Computed values

* V on InAlP2(001): r2SCAN with HSE06 band edges (remark: this method failed a lab check: a barrier's change between two contacts on one III–V crystal; this method failed a lab check: a barrier's change between two nitrides or other such compounds on Si or Ge) n-SBH 1.07 eV, p-SBH 1.16 eV